Simulation summary

Task: estimate the HSE06 on r2SCAN geometries result for a Ga atom (with a share of the trapped electrons; neighbours O at 1.92, 2.01 and 2.09 Å; nearest metal Zn at 2.44 Å; 1.55 Å from the defect) at an O vacancy (charge 0; the missing O was bonded to 2 Ga and 1 Zn; nearest metals Zn at 1.5 Å, Ga at 1.5 Å, Ga at 2.6 Å, In at 3.3 Å and In at 3.8 Å) in low-density a-InGaZnO4 (ρ = 5.24 g/cm³) (remark: such values missed their lab check; a learned potential made the glass; includes a lasting rearrangement of the glass).
Answer: nuclear quadrupole coupling constant C_Q of ⁷¹Ga -37.9 MHz and η (EFG) 0.23